DFT results

According to PW91, Bi2Se (bismuth selenide) in P-3m1 (remark: doubtful) has a D(E) averaged from about 0.4 eV below to about 0.4 eV above E_F of 0.469 states/eV per atom.

According to DFT (PBEsol), Na2PO8Br in P3 (on the lattice of Na2PO8Cl) (remark: doubtful) has a D(E) averaged from about 0.4 eV below to about 0.4 eV above E_F of 0.748 states/eV per atom.

At the DFT (PBEsol) level, EuZnAlP2 in P21/m (remark: doubtful) shows a D(E) averaged from about 0.4 eV below to about 0.4 eV above E_F of 0.487 states/eV per atom and a spin polarization near E_F of 45.35 %.

According to DFT (PBEsol), Ge5C7 in Cm (at 4 GPa) has a D(E) averaged from about 0.4 eV below to about 0.4 eV above E_F of 0.162 states/eV per atom.

At the SCAN level, HfZrTi2Si2Ge2 in Pm (-3% biaxial strain in the (100) plane) shows a D(E) averaged from about 0.4 eV below to about 0.4 eV above E_F of 0.360 states/eV per atom.

At the DFT (PBEsol) level, Mn5CdS in P4/mmm shows a D(E) averaged from about 0.4 eV below to about 0.4 eV above E_F of 0.805 states/eV per atom and a largest local magnetic moment (spin contribution) of 3.077 Bohr magnetons.

According to DFT (PBEsol), ordered Sn1.5Ge0.5C in Cm has a D(E) averaged from about 0.4 eV below to about 0.4 eV above E_F of 0.120 states/eV per atom.

According to DFT (r2SCAN), intermetallic RuIrCu6Al8 in Cmmm (+1% [100] uniaxial strain) has a D(E) averaged from about 0.4 eV below to about 0.4 eV above E_F of 0.280 states/eV per atom.